First-principles data

Calculations on the Al0.875Ga0.125As0.0625P0.9375–GaP heterointerface, (001) orientation, at the in-plane lattice constant of Al0.5625Ga0.4375P with HSE06 + SOC yield an electron barrier from the first layer into the second of 0.486 eV, a hole barrier from the first layer into the second of -0.480 eV, a calculated first layer's gap of 2.170 eV and a calculated second layer's gap of 2.176 eV.